First-principles data

beta-Ga<sub>2</sub>O<sub>3</sub>, cadmium substituting for gallium, 6-coordinate Ga site, mean Ga–O bond length 2.00 Å, spin-only moments 1 μB (charge 0) and 0 μB (charge -1) by DFT-r2SCAN (remark: such values missed their lab check) -> effective vibrational energy ħΩ of the charge 0 state along the 0/-1 configuration coordinate 29 meV, lattice relaxation energy in charge state -1, starting from the relaxed structure of charge state 0 0.59 eV, Huang–Rhys factor for lattice relaxation after the charge-state change 0 → -1, evaluated in charge state -1 13, effective vibrational energy ħΩ of the charge -1 state along the 0/-1 configuration coordinate 33 meV, full width at half maximum of the emission band at 0 K for electron capture at charge 0 0.44 eV